* CO2* → CO* + O* step on an Ru(0001) surface pre-dosed with 9.8 CO per nm², simulation cell of 1.02 nm² in the surface plane: r2SCAN+rVV10//rev-vdW-DF2 (remark: the same calculation in rev-vdW-DF2 missed its lab check on clean surfaces' barriers; the barrier may be too high, as the path starts above the reactants' lowest state; it binds differently on the clean surface) ΔETS relative to the clean surface (gas-phase reference for both) 0.51 eV
* reaction Mo((CH3)3CN)2(N(CH3)2)2* → Mo((CH3)3CN)2(CH3NCH2)(N(CH3)2)* + H* on Mo(110) precovered with 3.4 N(CH3)2 per nm², simulation cell of 1.75 nm² in the surface plane: r2SCAN+rVV10//rev-vdW-DF2 (remark: the same calculation in rev-vdW-DF2 missed its lab check on clean surfaces' barriers; the layer rearranges into a higher form than its reference, and a lower one may exist; it binds differently on the clean surface) ΔETS relative to the clean surface (gas-phase reference for both) 4.62 eV